First-principles data

| crystal | space group | functional | remark | formation energy referenced to the Fmm2 phases of Fe4CoNi2 and Ru4CoNi2 [meV/atom] |
|---|---|---|---|---|
| CoFeNi2Ru3 | #38 | r2SCAN | doubtful: the cell and its end members may not have kept one structure | 44.05 |
| Co2Fe3Ni4Ru5 | #38 | PBEsol | doubtful: the cell and its end members may not have kept one structure | 1.769 |